Simulation summary

VASP (PBE, k-mesh) predicts that a charge-neutral OV centre with a single back-site germanium in 3C-SiC under an applied strain of (+2, +2, 0)% has a zero-phonon line of 0.8822 eV, a Huang-Rhys factor S of 0.972 and a Stark dipole along z of -1.23 D.
Our DFT code (PBE) gives hBN:C [C_B at (0,0), (1,1), (2,1) + C_N at (0,0), (1,0), (2,0), strain (+2%, 0%)] a zero-phonon line of 2.393 eV, a Huang-Rhys factor S of 1.12, a Stark dipole of 1.90 D and a triplet above the ground state of 2.05 eV.
Our DFT code (r2SCAN) gives the neutral charge state of OV in 3C-SiC under an applied strain of (+0.2, +0.2, −1)% a zero-phonon line of 1.419 eV, a radiative lifetime of 22.2 ns and a Stark dipole along z of -1.47 D.
ΔSCF r2SCAN gives NV⁻ in diamond at (−0.8, −0.8, −0.4)% strain a zero-phonon line of 1.937 eV.